Calculated properties

- titanium silicon carbide (P6$_3$/mmc), $\mathrm{Fe_{Ti}}$ defect, most favorable crystallographically distinct site: optB86b-vdW on r²SCAN geometries (remark: not checked against measurements) solution energy of Fe relative to bulk Fe and bulk Ti 2.39 eV
- InGaZnO4 (P2/m), W on In's site next to interstitial O, with its cations ordered, on the In site with 6 O neighbours at a mean 2.19 Å, net spin 1 μB at charge +2 and 0 μB at charge +1, in a metastable form at charge +2: r2SCAN (remark: one charge is never the lowest (negative U); one charge would lose its carrier to a band; from an extrapolated curve; such values missed their lab check) E$_{rel}$ (q = +2, from the q = +1 geometry) 0.86 eV, Huang–Rhys S of the final charge state +2 after a vertical transition at the geometry of charge state +1 45
- ordered PbZr$_{0.5}$Ti$_{0.5}$O$_3$ (R3m), $\mathrm{Pd_{Pb}}$ defect, at the 3a Wyckoff position, CN = 9 (O), d$_{avg}$ = 2.77 Å, Δμ$_i$ = 0 for all exchanged species, referenced to the pure elements: rev-vdW-DF2 with HSE06 band edges (remark: a lower state may be missing; not checked against measurements) formation energy (E$_F$ = E$_g$/2) 2.49 eV, equilibrium charge state for a mid-gap Fermi level 0.00 e
- diamond cubic Si (Fd-3m), Pt on Si's site next to Sn on Si's site, charge +1, spin 1/2, about Cs symmetry, nucleus: Si with 3 Si at 2.34 to 2.36 Å and 1 Pt at 2.35 Å, with the most spin: DD-PBE0 on HSE06 geometries Voronoi atomic spin population ρ 0.189 electrons
- zirconia (Pca2$_1$), polar orthorhombic, axes b < c < a, uniaxial tension along [010], other stresses relaxed: r2SCAN transverse strain along [100] at 13.8% tensile strain -4.1 %, transverse strain along [100] at 15% tensile strain -4.5 %, transverse strain along [100] at 16.2% tensile strain -4.8 %, transverse strain along [100] at 17.5% tensile strain -4.9 %
- amorphous In-Zn oxide (In:Zn = 1:2), In atom (bonded to 5 O; 3.96 Å from the defect) at an O vacancy with one H 2.4 Å away (charge -1; as H on metal; the missing O was bonded to 2 In and 2 Zn; the metals nearest to the vacant site are In at 1.8 Å, Zn at 2.2 Å, In at 2.4 Å, Zn at 2.4 Å and Zn at 3.5 Å): r2SCAN (remark: not checked against measurements; a learned potential made the glass; it may ionize in a larger cell; metals trap two of the electrons, and in HSE06 such forms are almost never as stable as charge +1; without the cell's charged background, about 0.2 eV higher per unit of positive charge; with the core hole its sign may differ) ΔE$_B$(In 1s, initial state) with respect to the pristine-film In average -0.22 eV, In 1s BE shift (initial state only, same atom, defective minus pristine) 0.00 eV
- Ru at the Σ9 (111)/(-1-15)[1-10] asymmetric tilt grain boundary in fcc Cu, segregant areal density 1.0 nm^-2: PBEsol (remark: the same calculation in r2SCAN missed its lab check; a lower structure may exist) most negative segregation energy among the sites, from the most stable site in bulk Cu (negative = attractive) -0.15 eV
- O$_2$ interstitial in amorphous Ga-Zn oxide with a cation ratio of Ga:Zn = 5:1, void-adjacent site where it sits as triplet O$_2$ in charge state 0, neither O bonded to a metal: HSE06 (remark: a learned potential made the glass; not checked against measurements, and a related check on crystals missed; one site in one model) effective correlation energy U_eff 0.68 eV